{"formula": "hexagonal ZrNi3 (10-11)/tetragonal Ca4Sb2O (001)", "xc": "r2SCAN+rVV10 with HSE06 band edges", "remark": "this method failed a lab check: a barrier's change between two metals on one substrate", "n-type Schottky barrier height [eV]": 0.395, "p-type Schottky barrier height [eV]": 0.969}